{"formula": "monoclinic ZnCdS2", "sg": "Cm", "xc": "DFT-r2SCAN", "bulk elastic modulus [GPa]": 68}
{"formula": "orthorhombic YAsS3", "sg": "Ama2", "xc": "r2SCAN+rVV10", "bulk elastic modulus [GPa]": 24}
{"formula": "tetragonal Al4Ru5Ge", "sg": "P4/mmm", "xc": "DFT-r2SCAN", "bulk elastic modulus [GPa]": 223}
{"formula": "BiF3", "sg": "Pnma", "xc": "DFT-r2SCAN", "bulk elastic modulus [GPa]": 62}
{"formula": "trigonal LaSr2Sb2", "sg": "P-3m1", "xc": "r2SCAN+rVV10", "bulk elastic modulus [GPa]": 37}
{"formula": "rhombohedral Zr3ScF15", "sg": "R-3c", "xc": "DFT-r2SCAN", "bulk elastic modulus [GPa]": 101}
{"formula": "monoclinic SnRh2As", "sg": "P2_1/m", "xc": "DFT-r2SCAN", "bulk elastic modulus [GPa]": 155}
{"formula": "La8PtSn2", "sg": "C2/m", "xc": "DFT-r2SCAN", "bulk elastic modulus [GPa]": 40}
{"formula": "tetragonal IrGdSi3", "sg": "I4mm", "xc": "DFT-r2SCAN", "bulk elastic modulus [GPa]": 137}
{"formula": "monoclinic Ru2Ca3Ge4", "sg": "C2/m", "xc": "DFT-r2SCAN", "bulk elastic modulus [GPa]": 73}
{"formula": "rhombohedral Nb6C3N", "sg": "R3", "xc": "DFT-r2SCAN", "bulk elastic modulus [GPa]": 272}
{"formula": "BaHfGe2O7", "sg": "C2", "xc": "DFT-r2SCAN", "bulk elastic modulus [GPa]": 112}
{"formula": "orthorhombic AlBa3Se4Cl", "sg": "Pnma", "xc": "r2SCAN+rVV10", "bulk elastic modulus [GPa]": 39}
{"formula": "Zn3SeS2", "sg": "Cc", "xc": "DFT-r2SCAN", "bulk elastic modulus [GPa]": 74}
{"formula": "monoclinic MnSb4S7", "sg": "C2/m", "xc": "r2SCAN+rVV10", "bulk elastic modulus [GPa]": 34}
{"formula": "tetragonal Sm3Si6N11", "sg": "P4bm", "xc": "DFT-r2SCAN", "bulk elastic modulus [GPa]": 159}